## amorphous SiO2 with 4.1 OH per nm², etch step (*O)3SiCl + Cl2(g) → (*O)2SiCl2 + *OCl (Cl2 breaking the Si-O back bond), at the Si that starts bonded to O at 1.61, O at 1.63, O at 1.64 and Cl at 2.01 Å, whose 1.64 Å bond breaks, 1.45 nm² cell
transition-state theory on rev-vdW-DF2//r2SCAN+rVV10 results
remark: r2SCAN+rVV10 missed its lab check on barriers; a lower path may exist; one patch of a glass that a learned potential made; one site of one small amorphous model; the surface is metastable, as it has a lower form
base-10 logarithm of the reaction rate in s⁻¹ per unoccupied site, starting from the gaseous reactant at 1 Torr and 25 °C: -36.3
base-10 logarithm of the reaction rate in s⁻¹ per unoccupied site, starting from the gaseous reactant at 1 Torr and 250 °C: -19.6
base-10 logarithm of the reaction rate in s⁻¹ per unoccupied site, starting from the gaseous reactant at 1 Torr and 600 °C: -10.6
log10 k (k in s⁻¹, reaction from the adsorbed state, 25 °C): -33.9
log10 k (k in s⁻¹, reaction from the adsorbed state, 250 °C): -14.2
log10 k (k in s⁻¹, reaction from the adsorbed state, 600 °C): -3.8

## (0001) surface of β-Si3N4 terminated by NH2 (6.0 nm⁻²) and NH (6.0 nm⁻²), etch step (*N)2(*NH)SiF + HF(g) → (*N)2SiF2···*NH2 (HF adding across the Si-N back bond (to *NH); biaxially strained by -4%), simulation cell of 1.38 nm²
transition-state theory on HSE06-D3(BJ)//r2SCAN+rVV10 with a ωB97M-V cluster correction results
remark: r2SCAN+rVV10 missed its lab check on barriers; a lower path may exist
base-10 logarithm of the reaction rate in s⁻¹ per unoccupied site, starting from the gaseous reactant at 1 Torr and 25 °C: -15.9
base-10 logarithm of the reaction rate in s⁻¹ per unoccupied site, starting from the gaseous reactant at 1 Torr and 250 °C: -8.1
base-10 logarithm of the reaction rate in s⁻¹ per unoccupied site, starting from the gaseous reactant at 1 Torr and 600 °C: -4.0
log10 k (k in s⁻¹, reaction from the adsorbed state, 25 °C): -13.1
log10 k (k in s⁻¹, reaction from the adsorbed state, 250 °C): -2.4
log10 k (k in s⁻¹, reaction from the adsorbed state, 600 °C): 3.2

## hydrogen-passivated Si(100)-2×1 surface with one hydrogen atom on each dimer atom, etch step (*Si)2(*SiH)SnH + HCl(g) → (*Si)2SnHCl + *SiH2 (HCl breaking the Sn-Si dimer bond; Sn in place of the reacting Si atom), simulation cell of 1.18 nm²
transition-state theory on HSE06-D3(BJ)//r2SCAN+rVV10 results
remark: r2SCAN+rVV10 missed its lab check on barriers
base-10 logarithm of the reaction rate in s⁻¹ per unoccupied site, starting from the gaseous reactant at 1 Torr and 25 °C: -15.2
base-10 logarithm of the reaction rate in s⁻¹ per unoccupied site, starting from the gaseous reactant at 1 Torr and 250 °C: -7.3
base-10 logarithm of the reaction rate in s⁻¹ per unoccupied site, starting from the gaseous reactant at 1 Torr and 600 °C: -2.9
log10 k (k in s⁻¹, reaction from the adsorbed state, 25 °C): -9.2
log10 k (k in s⁻¹, reaction from the adsorbed state, 250 °C): -0.3

## Cl/Si(001)-(2×1), reaction H(g) + Cl* → HCl(g) (abstraction by a radical) at a surface Ge atom next to Ge, A = 2.36 nm² per surface cell
transition-state theory on HSE06-D3(BJ)//r2SCAN+rVV10 results
remark: r2SCAN+rVV10 missed its lab check on barriers
log₁₀ of the rate of crossing the barrier from the gas, per free site, in s⁻¹, at p = 1 Torr and T = 400 °C: 5.0
log₁₀ of the rate of crossing the barrier from the gas, per free site, in s⁻¹, at p = 1 Torr and T = 600 °C: 5.3
log₁₀ of the rate of crossing the barrier from the gas, per free site, in s⁻¹, at p = 1 Torr and T = 800 °C: 5.5

## otherwise hydrogen-terminated 4H-SiC(000-1) surface with steps one bilayer high, reaction C2H4(g) → C2H4* (addition to dangling bonds; one C atom bonds to each site) at an atom of a step's edge and a top atom bonded to it (bare Si and bare C), A = 2.62 nm² per surface cell
transition-state theory on RPBE//r2SCAN+rVV10 results
remark: r2SCAN+rVV10 missed its lab check on barriers
log₁₀ of the rate of crossing the barrier from the gas, per free site, in s⁻¹, at p = 1 Torr and T = 1100 °C: 0.0
log₁₀ of the rate of crossing the barrier from the gas, per free site, in s⁻¹, at p = 1 Torr and T = 1350 °C: 0.4
log₁₀ of the rate of crossing the barrier from the gas, per free site, in s⁻¹, at p = 1 Torr and T = 1600 °C: 0.7

## unterminated a-InGaZnO4 slab, etch step *ZnCl + HCl(g) → *ZnCl-Cl + H (on 1 O) (HCl splitting its H-Cl bond; once the site has reacted with 1 HCl), at a site with one Zn that starts bonded to O at 1.96, O at 1.97, O at 2.05 and Cl at 2.30 Å, 1.16 nm² cell
transition-state theory on HSE06-D3(BJ)//r2SCAN+rVV10 results
remark: not checked against measurements; a barrierless path may exist; one patch of a glass that a learned potential made; the reference surface relaxed to a lower form
base-10 logarithm of the reaction rate in s⁻¹ per unoccupied site, starting from the gaseous reactant at 1 Torr and 600 °C: 4.8
log10 k (k in s⁻¹, reaction from the adsorbed state, 25 °C): 10.8
log10 k (k in s⁻¹, reaction from the adsorbed state, 250 °C): 11.6
log10 k (k in s⁻¹, reaction from the adsorbed state, 600 °C): 12.0

## H/Ge(001)-(2×1), reaction Ge2H6(g) + H* → GeH3* + GeH4(g) (exchange with a surface group; the molecule's Ge atom gives one of its own H atoms to the leaving group, and takes the surface's) at a surface Ge atom, A = 2.56 nm² per surface cell
transition-state theory on ωB97M-V//r2SCAN+rVV10 results
remark: not checked against measurements
log₁₀ of the rate of crossing the barrier from the gas, per free site, in s⁻¹, at p = 1 Torr and T = 300 °C: -8.7
log₁₀ of the rate of crossing the barrier from the gas, per free site, in s⁻¹, at p = 1 Torr and T = 400 °C: -6.9
log₁₀ of the rate of crossing the barrier from the gas, per free site, in s⁻¹, at p = 1 Torr and T = 500 °C: -5.5
log10 of the surface reaction rate constant in s⁻¹, starting from the adsorbed state, at 300 °C: -1.8
log10 of the surface reaction rate constant in s⁻¹, starting from the adsorbed state, at 400 °C: 0.5
log10 of the surface reaction rate constant in s⁻¹, starting from the adsorbed state, at 500 °C: 2.3